amorphous InGaZnO4, O atom (bonded to 2 Ga and 1 Zn; 3.65 Å from the defect) at interstitial H (charge +1; as a hydroxyl; nearest metals Zn at 2.3 Å, Ga at 2.5 Å, Zn at 2.6 Å, Ga at 2.7 Å and Zn at 3.4 Å)
functional: LAK on r²SCAN geometries
remark: such values missed their lab check; a learned potential made the glass
NQCC C_Q for ¹⁷O: 4.53 MHz

gaseous Mn(MeCp)(CO)3, name: tricarbonyl(methylcyclopentadienyl)manganese
functional: PBE0-D3(BJ)//ωB97X-D3(BJ)
remark: not checked against measurements; the double hybrid and the other functionals disagree; a structure keeps a stray imaginary mode; the ion is at best metastable; a dipole-bound anion wouldn't show in this basis
electron affinity (adiabatic): 0.09 eV

HCOOH adsorbed on hydroxylated α-Al2O3(0001), with 15.3 bridging OH per nm², coverage 0.73 per nm², intact
functional: r²SCAN+rVV10
Bader charge on the adsorbate (net, positive for electron loss): -0.07 e
adsorption-induced change in vacuum level, ΔE_vac: 0.22 eV

Re₃Ge₇ in Cmcm, r2SCAN structure, axes a < b < c
functional: DFT (PBEsol)
ballistic-limit conductance per cross-sectional area, current crossing the (111) plane: 0.152 ×10¹⁵ S/m²

clean Ru(0001), reaction [C6H13S]* + Hf(NMe2)4 → NMe2* + [C6H13S]Hf(NMe2)3 (Hf(NMe2)4 = tetrakis(dimethylamido)hafnium) at a full inhibitor layer of hexanethiol (bound by HexSH → C6H13S* + ½ H2; 5.7 per nm²), 1.57 nm² cell
functional: optB88-vdW//r²SCAN+rVV10
remark: not checked against measurements; from a constrained structure, not a true saddle
ΔETS (vs. separated reactants): 7.09 eV
reaction barrier from the adsorbed state: 7.76 eV

SiH3(NMe2) adsorbed on bare β-Ga2O3(010), coverage 0.73 per nm², intact
functional: r²SCAN+rVV10
remark: the surface is metastable, as it has a lower form; at best metastable, as a reacted form is lower in r2SCAN+rVV10
Bader charge on the adsorbate (net, positive for electron loss): 0.40 e
adsorption-induced change in vacuum level, ΔE_vac: -0.45 eV

thermal ALD of Mo on Mo(110) from Mo((CH3)3CN)2Cl2, then NH3, then H2, doses: 10 Pa for 2 s then 100 Pa for 10 s then 100 Pa for 10 s, with 5 s purges
functional: a mean-field microkinetic model on rev-vdW-DF2 (worse than guessing on published processes)
remark: this model missed its lab check; the model has no sink for the precursor's carbon, so any that stays limits growth; no growth of Mo, with solid MoC favoured; that may be false, as this functional puts deposition too far uphill
net growth per cycle (GPC) of Mo at 200 °C: 0.00 atoms/nm²
net growth per cycle (GPC) of Mo at 400 °C: 0.069 atoms/nm²

the aqueous cleavage of the Si-N bond of SiF3-NHSiH3 (a cluster model of silicon nitride) by water (helped by NH3), 3 further explicit waters, etchant at 1 mol/L, an alternative to the lowest path found, associative path
functional: r²SCAN-D4/SMD//B3LYP-D4
remark: this method missed its lab check; the vibrations don't confirm a saddle; ωB97M-V's Si-N barriers are far below those from measured etch rates
Gibbs free energy barrier at 25 °C (largest rise from the reactants or any preceding minimum): 25.8 kJ/mol

gas-phase dissociative ionization e⁻ + Cu(NEtMe) → Cu⁺ + NEtMe + 2 e⁻
functional: r²SCAN-D4//ωB97X-D3(BJ)
remark: not checked against measurements
thermochemical reaction threshold ΔE(0 K): 10.21 eV

SiCl2N(CH3)2 adsorbed on Si-terminated hexagonal MoSi2(10-11)
functional: rev-vdW-DF2
remark: this method missed its lab check
formation energy, gas references CH₄, NH₃, SiH₄, HCl and H₂: -1.63 eV

aqueous-phase deprotonation step [GeF₂(OH)₂(H₂O)₂] → [GeF₂(OH)₃]⁻ + H₂O + H⁺
functional: ωB97M-V/SMD//B3LYP-D4 with 12 explicit outer waters
remark: this method missed its lab check; the method's mean absolute error on like measurements is 1.6 log units
negative base-10 logarithm of the acid dissociation constant at 25 °C: 1.8
standard reaction free energy ΔG° at 25 °C: 10.1 kJ/mol

TiSi₂ (titanium disilicide) in Cmcm, oxygen at an interstitial site, most stable site, O next to 2 Si and 2 Ti, O taken from O2 gas
functional: RPBE on rescaled r²SCAN geometries
remark: not checked against measurements
solution energy without ZPE correction: -0.23 eV
zero-point-corrected dissolution energy (zero-point term from r²SCAN): -0.18 eV